First-principles data

r2SCAN, with a whole hole run on B1 zirconium nitride, element: N, hole: whole finished: energy of the first inflection in the nitrogen K-edge XANES in the full core-hole (FCH) approximation = 397.4 eV, energy of the first absorption maximum at the nitrogen K edge in the full-core-hole (FCH) approximation = 400.2 eV, N K-edge XANES first-peak cross section (full core hole) = 1.547 Mb, position of the nitrogen K-edge absorption maximum in the full core-hole (FCH) approximation = 400.2 eV